Simulation summary

## the gas-phase dissociative electron attachment e⁻ + BMe2(tBu) → BMe(tBu)⁻ + CH3
CCSD(T)//ωB97X-D3(BJ) results
remark: not checked against measurements
thermochemical threshold energy at 0 K: 4.17 eV

## gas-phase dissociative electron attachment e⁻ + MoCl(PMe3) → Mo(PMe3)⁻ (as loosely held pieces) + Cl
PBE0-D3(BJ)//ωB97X-D3(BJ) results
remark: not checked against measurements
thermochemical threshold energy at 0 K: 4.90 eV

## gas-phase dissociative electron attachment e⁻ + Sb(SiMe3)Cl2 → Sb(SiMe3)Cl⁻ + Cl
PBE0-D3(BJ)//ωB97X-D3(BJ) results
remark: not checked against measurements
thermochemical threshold energy at 0 K: 1.66 eV

## gas-phase dissociative ionization e⁻ + MnCp(NH2) → MnCp⁺ + NH2 + 2 e⁻
CCSD(T)//ωB97X-D3(BJ) results
remark: not checked against measurements
thermochemical threshold energy at 0 K: 10.11 eV

## gas-phase ion-pair formation e⁻ + Zr(OMe)4(NCMe) → Zr(OMe)3(NCMe)⁺ + OCH3⁻ + e⁻, NCMe: acetonitrile
r2SCAN-D4//ωB97X-D3(BJ) results
remark: not checked against measurements
thermochemical threshold energy at 0 K: 7.17 eV

## the gas-phase dissociative electron attachment e⁻ + Ti(NHtBu)(OMe)3 → Ti(NHtBu)(OMe)2 + OCH3⁻
PBE0-D3(BJ)//ωB97X-D3(BJ) results
remark: not checked against measurements
thermochemical threshold energy at 0 K: 2.53 eV

## the gas-phase dissociative ionization e⁻ + FeCl(CO)3 → Fe(CO)3⁺ + Cl + 2 e⁻
CCSD(T)//ωB97X-D3(BJ) results
remark: not checked against measurements; some of this molecule's thresholds have a large triples correction; a ground state's spin is unsure
thermochemical threshold energy at 0 K: 10.76 eV

## gas-phase dissociative electron attachment e⁻ + BCl2(hmds) → BCl2⁻ + hmds, hmds: bis(trimethylsilyl)amido
B2GP-PLYP-D3(BJ)//ωB97X-D3(BJ) results
remark: not checked against measurements
thermochemical threshold energy at 0 K: 4.44 eV

## gas-phase dissociative ionization e⁻ + PMe2(OiPr) → PMe2 + OiPr⁺ (rearranged) + 2 e⁻
CCSD(T)//ωB97X-D3(BJ) results
remark: not checked against measurements
thermochemical threshold energy at 0 K: 9.41 eV

## reaction ZrCl3(NiPr2)(g) + e⁻ → ZrCl2(NiPr2)⁺(g, rearranged) + Cl⁻(g) + e⁻
r2SCAN-D4//ωB97X-D3(BJ) results
remark: not checked against measurements
thermochemical threshold energy at 0 K: 7.78 eV

## gas-phase dissociative electron attachment e⁻ + TiCl3(hmds) → TiCl2(hmds) + Cl⁻, hmds: bis(trimethylsilyl)amido
PBE0-D3(BJ)//ωB97X-D3(BJ) results
remark: not checked against measurements
thermochemical threshold energy at 0 K: 0.38 eV

## gas-phase ion-pair formation e⁻ + Te(tBu)Cl → TeCl⁻ + tBu⁺ + e⁻
r2SCAN-D4//ωB97X-D3(BJ) results
remark: not checked against measurements
thermochemical threshold energy at 0 K: 6.36 eV

## gas-phase dissociative ionization e⁻ + Ti(vinyl)(NMe2)3 → Ti(NMe2)3⁺ + C2H3 + 2 e⁻
B2GP-PLYP-D3(BJ)//ωB97X-D3(BJ) results
remark: not checked against measurements
thermochemical threshold energy at 0 K: 8.69 eV

## gas-phase dissociative electron attachment e⁻ + HfCl4(NCMe) → HfCl4⁻ + MeCN, NCMe: acetonitrile
CCSD(T)//ωB97X-D3(BJ) results
remark: not checked against measurements
thermochemical threshold energy at 0 K: -0.40 eV

## the gas-phase ion-pair formation e⁻ + Y(NH2)(OEt)2 → Y(NH2)(OEt)⁺ + OEt⁻ + e⁻
B2GP-PLYP-D3(BJ)//ωB97X-D3(BJ) results
remark: not checked against measurements
thermochemical threshold energy at 0 K: 8.65 eV

## gas-phase dissociative ionization e⁻ + SnMe2(OMe)2 → SnMe2(OMe) + OCH3⁺ (rearranged) + 2 e⁻
CCSD(T)//ωB97X-D3(BJ) results
remark: not checked against measurements
thermochemical threshold energy at 0 K: 10.74 eV